Simulation summary

- CrRh2 (P63/mmc), (0001) surface, 6.4 Å film: DFT (r2SCAN) (remark: doubtful) WF 4.67 eV